Ca on Al's site next to Li on Al's site in wurtzite AlN in P63mc (charge -2, spin 1/2, about Cs symmetry, nucleus: N with 4 Al at 1.86 to 1.92 Å, 2.81 Å from the atom with the most spin, mean of 2 alike) was studied in DD-PBE0 on HSE06 geometries, where its isotropic ¹⁴N hfcc equals 3.05 MHz, its ¹⁴N dipolar HFCC A_dip (A∥ = A_iso + 2A_dip) equals 1.89 MHz, its CQ(¹⁴N) equals -0.31 MHz and its local spin population from Voronoi analysis equals 0.031 electrons.